Computed values

r2SCAN on HSE06 geometries predicts that an Ag dopant on a Hf site in monoclinic HfO2 (space group P21/c) (charge -2, spin 1/2, about C1 symmetry, nucleus: O with 3 Hf at 2.08 to 2.20 Å and 1 Ag at 2.13 Å, 2.13 Å from the atom with the most spin) has a ¹⁷O quadrupole coupling constant of -1.37 MHz and a site spin magnetisation (Voronoi-cell integration) of 0.079 electrons.
r2SCAN on HSE06 geometries predicts that Ag at an interstitial site in α-Al2O3 (space group R-3c) (charge 0, spin 1/2, about C3 symmetry, nucleus: O with 4 Al at 1.78 to 2.10 Å, 1.78 Å from the atom with the most spin, mean of 3 alike) (remark: this charge is never the stable one) has a ¹⁷O quadrupole coupling constant of 2.76 MHz and a site spin magnetisation (Voronoi-cell integration) of 0.019 electrons.
r2SCAN on HSE06 geometries gives C on O's site next to Sr on Zr's site in monoclinic ZrO2 (space group P21/c) (charge +1, spin 1/2, on the O site with 3 Zr at a mean 2.09 Å, about C1 symmetry, nucleus: O with 4 Zr at 2.13 to 2.28 Å, 3.09 Å from the atom with the most spin) (remark: this charge is never the stable one) a ¹⁷O quadrupole coupling constant of 0.39 MHz and a site spin magnetisation (Voronoi-cell integration) of 0.032 electrons.